First-principles data

Ga2Pt2NiMnTi2 (P-4m2); r2SCAN; net magnetic moment μ: 0.08 μ_B/atom
GaIn2Pt9 (P4/mmm); r2SCAN; elastic stiffness constant C11: 293 GPa; elastic stiffness constant C12: 194 GPa; elastic stiffness constant C13: 190 GPa; elastic stiffness constant C33: 296 GPa; elastic stiffness constant C44: 85.9 GPa; elastic stiffness constant C66: 87.3 GPa
Sr2P (R-3m); r2SCAN+rVV10; reflectivity at 450 nm: 29 %; reflectivity at 550 nm: 25 %; reflectivity at 633 nm: 18 %; reflectivity at 650 nm: 18 %
Hf2ScCaN4 (Imma); r2SCAN; Drude plasma energy ħΩ_p: 4.87 eV; Fermi-surface rms average of vF: 8.58 ×10⁵ m/s; product of electrical resistivity ρ and carrier mean free path λ: 17.9 ×10⁻¹⁶ Ω m²; plasma frequency along the direction where it is lowest: 4.63 eV; maximum plasma energy ħω_p: 4.99 eV; ρλ product along the best axis: 17.1 ×10⁻¹⁶ Ω m²
PtNiCuS4 (Imma); HSE06; calculated spin-resolved band gap (one channel): 1.23 eV
AlPtNiMg (F-43m); r2SCAN; compression modulus: 153 GPa
TaCaO2N (P21/c); r2SCAN; mean Bader basin volume V_Bader of Ca: 11.6 Å^3; mean Bader basin volume V_Bader of Ta: 9.3 Å^3; mean Bader basin volume V_Bader of O: 12.7 Å^3; mean Bader basin volume V_Bader of N: 14.6 Å^3
FeLa6NaI12 (R-3); HSE06; calculated Eg: 1.65 eV
MgV3Ru4 (P4/mmm); r2SCAN (remark: metallic, and in good metals electrons carry most of the heat); B/G ratio: 1.78; longitudinal acoustic velocity: 6.28 km/s; transverse wave speed cT: 3.56 km/s; average sound velocity: 3.96 km/s; Debye temperature: 492 K; minimum lattice thermal conductivity: 1.3 W/m-K
CrMoWV (F-43m); r2SCAN; Drude plasma energy ħΩ_p: 5.82 eV; Fermi-surface rms average of vF: 5.21 ×10⁵ m/s; product of electrical resistivity ρ and carrier mean free path λ: 9.10 ×10⁻¹⁶ Ω m²; transport spin polarization Pt: -33 %
AcCeN2I (P21/m); r2SCAN+rVV10; electron effective mass along the a axis: 7.8 m₀; electron effective mass along the b axis: 11 m₀; effective electron mass along c*: 12 m₀
Pt5RhSc4 (C2/m); r2SCAN; elastic stiffness constant C11: 248 GPa; elastic stiffness constant C12: 133 GPa; elastic stiffness constant C13: 114 GPa; elastic stiffness constant C22: 216 GPa; elastic stiffness constant C23: 144 GPa; elastic stiffness constant C33: 264 GPa
PbBa (Cmcm); r2SCAN; mean atomic volume: 41.8 Å^3/atom
C16H10ClCuN5O (P-1); r2SCAN+rVV10; effective mass mn* for electrons 2° away from [011]: 1.4 m₀; electron effective mass at 3° from the normal to the bc plane: 3.1 m₀; effective mass mn* for electrons 12° away from [01−1]: 18 m₀
SrPdAuGa2 (I-4m2); r2SCAN; reflectivity at 450 nm: 55 %; reflectivity at 550 nm: 71 %; reflectivity at 633 nm: 72 %; reflectivity at 650 nm: 72 %
PdNb2Se2S4 (C2/m); r2SCAN+rVV10; L* value: 66; a* coordinate in CIELAB color space: 1; CIELAB b*: -2; C* value in CIELAB color space: 3